DFT results

We ran optB88-vdW//r²SCAN+rVV10 on the reaction N-H* + HfCp(NMe2)3 → N-Hf(NMe2)3* + CpH (HfCp(NMe2)3 = (cyclopentadienyl)tris(dimethylamido)hafnium) on α-cristobalite SiO2(101) with 4.9 NH2 per nm² (1.63 nm² cell) (remark: r2SCAN+rVV10 missed its lab check on barriers; a higher saddle may lie on the way; a lower path may exist; the slab has a lower form; the surface is metastable, as it has a lower form) and found that its reaction barrier from the adsorbed state is 1.61 eV and its saddle-point energy relative to the isolated reactants is 0.53 eV.
We ran transition-state theory on rev-vdW-DF2//r²SCAN+rVV10 on the reaction C5H7N2* + H2 → IMe + H* at a full inhibitor layer of 1,3-dimethylimidazol-2-ylidene (bound by IMe → C5H7N2* + ½ H2; 3.4 per nm²) on clean (100) surface of TiN (10 Pa gas pressure, 1.78 nm² cell) (remark: r2SCAN+rVV10 missed its lab check on layers' densities and losses) and found that its Arrhenius activation energy for product desorption into the gas phase at 250 °C is 1.43 eV and its decadic logarithm of the rate constant for release of the gaseous product from the surface in s⁻¹ at 250 °C is 5.4.
When the reaction MoOCl4 → MoOCl3* + Cl* on amorphous HfO2 film surface with an areal OH density of 6.7/nm² (slab cell with a surface area of 1.19 nm²) is calculated with r²SCAN+rVV10 (remark: one patch of a glass that a learned potential made; other bonds change too), the Bader charge on the reacting Hf atom in the transition state is 2.67 e, the Bader charge on the reacting O atom in the transition state is -1.05 e, the Bader charge on the reacting Mo atom in the transition state is 2.54 e and the Bader charge on the reacting Cl atom in the transition state is -0.71 e.
When (cyclopentadienyl)tris(dimethylamido)hafnium adsorbed on a full inhibitor layer of (dimethylamino)dimethyl(octyl)silane (bound by SiMe2(nOct)(NMe2) → SiC11H26N* + CH3*; 1.3 per nm²), less one molecule per cell, on bare W(110) (1.48 nm² cell) is calculated with r²SCAN+rVV10 (remark: not checked against measurements; the inhibitors move aside, over an unknown barrier), the E_ads of the molecule (negative = bound) is -2.13 eV.
We ran transition-state theory on r²SCAN+rVV10 on the reaction C8H20NSi* → CH2* + C7H18NSi* at a full inhibitor layer of (tert-butyl)(dimethylamino)dimethylsilane (bound by SiMe2(tBu)(NMe2) → SiC8H20N* + ½ H2; 1.9 per nm²) on clean Ru(0001) surface (slab cell with a surface area of 1.57 nm²) (remark: this method missed its lab check on layers' densities and losses; other bonds change too; the products may lie far above their lowest places; with estimated vibrations) and found that its log10 of the back-reaction rate constant in s⁻¹ at 250 °C is 10.3.